Simulation summary

* luzonite-type Ga$_{0.75}$Al$_{0.25}$As: PET-OMAD-S (machine-learned potential) volume 22.8 Å³/atom
* trigonal La$_{2}$ScYO$_{6}$ in P$\bar{3}$m1, #164: PBE energy of formation -3.13 eV/atom
* rhombohedral ordered In$_{0.5}$Ga$_{0.5}$Se in R3m, #160, -2.4% biaxial strain in the (0001) plane, other dimensions held: PBE+D3(BJ) lowest optical phonon at the zone centre (negative if imaginary) 47.05 cm⁻¹
* monoclinic ordered Ge$_{0.3125}$Si$_{0.6875}$ in Pm, #6, -0.5% biaxial strain in the (001) plane: GFN1-xTB (tight binding) hole mass (harmonic mean over directions) 0.248 m_e, energy relative to the unstrained cell 0.609 meV/atom, mean in-plane stress, positive in tension -0.865 GPa